First-principles data

clean (110) surface of tungsten, reaction AlEt3 → C6H14Al* + H* (by C-H scission; AlEt3 = triethylaluminium), surface cell area 1.13 nm² by r2SCAN+rVV10 -> C–H separation at the saddle point for the bond that breaks 1.61 Å, lower limit of the transition-state imaginary frequency 837 cm⁻¹